Simulation summary

Q: What does DFT (PBEsol) give for AgZnNbO4 (I-4) (+1.5% biaxial strain in the (001) plane)?
A: The energy relative to the unstrained cell is 0.634 meV/atom and the mean in-plane stress, positive in tension is 0.489 GPa.

Task: estimate the DFT (PBEsol) result for Nb3CoNi2Si3 (P3m1, no. 156) (-1% biaxial strain parallel to (0001)).
Answer: energy relative to the unstrained cell 2.770 meV/atom and mean in-plane stress, positive in tension -2.788 GPa

Task: estimate the DFT (PBEsol) result for CsVN2 (Fd-3m, no. 227) (under uniaxial strain of +1% in the [110] direction).
Answer: energy relative to the unstrained cell 0.651 meV/atom and uniaxial stress, positive in tension 1.247 GPa

Task: estimate the PET-OMat-S (machine-learned potential) result for NbRh2Zn (I4/mmm, no. 139) (+1.8% shear deformation between [001] and [110]).
Answer: energy relative to the unstrained cell 1.411 meV/atom and shear stress 1.675 GPa

Task: estimate the r2SCAN+SOC result for wurtzite zinc polonide (+2% biaxial strain parallel to (0001)).
Answer: energy relative to the unstrained cell 6.073 meV/atom and mean in-plane stress, positive in tension 1.466 GPa

Q: What does PET-OMat-S (machine-learned potential) give for LuSe2 (Pmmn, no. 59) (under uniaxial strain of +1.5% in the [100] direction) (remark: doubtful: the cells may differ in a second way, such as a distortion that only some of them made, so their differences needn't come from the stated change)?
A: The energy relative to the unstrained cell is -10.10 meV/atom and the uniaxial stress, positive in tension is 1.048 GPa.

Task: estimate the DFT (PBEsol) result for CaCoNi2Ga4 (R-3m) (-0.75% biaxial strain in the (10-10) plane).
Answer: energy relative to the unstrained cell 0.903 meV/atom and mean in-plane stress, positive in tension -0.971 GPa

Q: What does EAM (force field) give for MgZrCo2 (Fm-3m, no. 225) (under biaxial strain of +4.5% in the (110) plane, other dimensions fixed)?
A: The energy relative to the unstrained cell is 54.85 meV/atom and the mean in-plane stress, positive in tension is 10.81 GPa.

Q: What does PET-OMat-S (machine-learned potential) give for Pb2Sn2HgS5 (Cm, no. 8) (+0.5% biaxial strain parallel to (001))?
A: The energy relative to the unstrained cell is 0.191 meV/atom and the mean in-plane stress, positive in tension is 0.224 GPa.

Task: estimate the PET-OMat-S (machine-learned potential) result for Cr3Al2B2 (Cmmm, no. 65) (+2% biaxial strain parallel to (001)) (remark: not the ground state).
Answer: energy relative to the unstrained cell 9.538 meV/atom and mean in-plane stress, positive in tension 6.894 GPa

Q: What does DFT-LDA give for InSbSSe2 (P3m1, no. 156) (under uniaxial strain of -1% in the [11-20] direction)?
A: The energy relative to the unstrained cell is 0.610 meV/atom, the uniaxial stress, positive in tension is -0.748 GPa and the hole mass (harmonic mean over directions) is 0.467 m_e.

Task: estimate the HSE12s result for Ca8Co (Fm-3m, no. 225) (under uniaxial strain of -1.5% in the [110] direction).
Answer: energy relative to the unstrained cell 0.928 meV/atom and uniaxial stress, positive in tension -0.509 GPa

Task: estimate the MACE-MPA-0 (machine-learned potential) result for Sc3CoIn (P6_3/mmc, no. 194) (under uniaxial strain of -1.6% in the [1-100] direction).
Answer: energy relative to the unstrained cell 1.353 meV/atom and uniaxial stress, positive in tension -1.325 GPa

Task: estimate the DFT (PBEsol) result for ferroelectric LiNbO3 (R3c) (+6.75% shear strain between [0001] and [11-20]).
Answer: energy relative to the unstrained cell 9.397 meV/atom and shear stress 4.372 GPa

Task: estimate the r2SCAN meta-GGA result for Sn6GeSi5 (P3m1) (-0.75% biaxial strain in the (11-20) plane).
Answer: energy relative to the unstrained cell 1.166 meV/atom and mean in-plane stress, positive in tension -0.881 GPa

Q: What does DFT (PBEsol) give for AgCuF6 (P312) (+1.2% shear strain between [1-100] and [0001])?
A: The energy relative to the unstrained cell is 0.273 meV/atom and the shear stress is 0.543 GPa.

Q: What does EAM (force field) give for Fe2Pd3Ni3 (Pm, no. 6) (under biaxial strain of +1.5% in the (001) plane, other dimensions fixed)?
A: The energy relative to the unstrained cell is 6.007 meV/atom and the mean in-plane stress, positive in tension is 4.861 GPa.

Task: estimate the PET-OMat-S (machine-learned potential) result for V3Mo2 (R-3m, no. 166) (+3% strain along [11-20], no Poisson relaxation).
Answer: energy relative to the unstrained cell 10.06 meV/atom and uniaxial stress, positive in tension 7.255 GPa

Q: What does PET-MAD-S 1.6+D3(BJ) (machine-learned potential) give for Sr8SnPbO12 (R-3) (+1% uniaxial strain along [11-20])?
A: The energy relative to the unstrained cell is 0.509 meV/atom and the uniaxial stress, positive in tension is 1.043 GPa.

Q: What does DFT (PBEsol) give for wurtzite copper(I) hydride (-2.4% biaxial strain parallel to (0001))?
A: The energy relative to the unstrained cell is 4.596 meV/atom and the mean in-plane stress, positive in tension is -3.861 GPa.

Task: estimate the DFT (PBEsol) result for Ba3Sc4O9 (R-3, no. 148) (-2% biaxial strain parallel to (0001)) (remark: doubtful: the cell's symmetry or starting geometry may have kept it from a lower structure).
Answer: energy relative to the unstrained cell 11.29 meV/atom

Q: What does r2SCAN meta-GGA give for Ti2CoNiSi2 (R3m) (+1% biaxial strain in the (0001) plane)?
A: The energy relative to the unstrained cell is 1.879 meV/atom and the mean in-plane stress, positive in tension is 2.081 GPa.

Q: What does PET-MAD-S 1.6 (machine-learned potential) give for Ru2Ni6Si3Ge (Pm) (+1% biaxial strain in the (100) plane, other dimensions held)?
A: The energy relative to the unstrained cell is 3.150 meV/atom and the mean in-plane stress, positive in tension is 4.223 GPa.

Q: What does CHGNet 0.3.0 (machine-learned potential) give for Rb3ErV2O8 (P-3m1, no. 164) (+2.4% biaxial strain parallel to (11-20)) (remark: not the ground state)?
A: The energy relative to the unstrained cell is 4.466 meV/atom and the mean in-plane stress, positive in tension is 1.595 GPa.

Q: What does BEEF-vdW give for Li6UO6 (R-3m) (+2% uniaxial strain along [1-100])?
A: The energy relative to the unstrained cell is 1.846 meV/atom and the uniaxial stress, positive in tension is 2.147 GPa.

Q: What does PET-OMAD-S (machine-learned potential) give for Pd4In3 (R-3, no. 148) (under uniaxial strain of +1.5% in the [1-100] direction)?
A: The energy relative to the unstrained cell is 0.467 meV/atom and the uniaxial stress, positive in tension is 0.640 GPa.

Q: What does GFN1-xTB (tight binding) give for Pb3CdTe4 (R-3m) (+2.4% biaxial strain in the (0001) plane)?
A: The energy relative to the unstrained cell is 6.603 meV/atom and the mean in-plane stress, positive in tension is 1.554 GPa.

Q: What does PET-OMat-S (machine-learned potential) give for tungsten (Fd-3m, no. 227) (under biaxial strain of +2.25% in the (001) plane, other dimensions fixed)?
A: The energy relative to the unstrained cell is 27.69 meV/atom and the mean in-plane stress, positive in tension is 11.01 GPa.

Q: What does PET-OMat-S (machine-learned potential) give for dicobalt boride (I4/mcm, no. 140) (-1.2% biaxial strain parallel to (001))?
A: The energy relative to the unstrained cell is 3.456 meV/atom and the mean in-plane stress, positive in tension is -5.477 GPa.

Task: estimate the r2SCAN meta-GGA result for Y3GaO6 (Cmc2_1, no. 36) (+2.4% strain along [100], no Poisson relaxation).
Answer: energy relative to the unstrained cell 5.778 meV/atom and uniaxial stress, positive in tension 6.103 GPa

Task: estimate the SevenNet-0 (machine-learned potential) result for ε-Cu3Sn (Pmmn, no. 59) (+1.2% shear deformation between [100] and [010]).
Answer: energy relative to the unstrained cell 0.164 meV/atom and shear stress 0.301 GPa

Task: estimate the PET-MAD-S 1.6 (machine-learned potential) result for Ruddlesden–Popper Li2SrNb2O7 (I4/mmm, no. 139) (-0.5% biaxial strain parallel to (001)).
Answer: energy relative to the unstrained cell 0.591 meV/atom and mean in-plane stress, positive in tension -1.619 GPa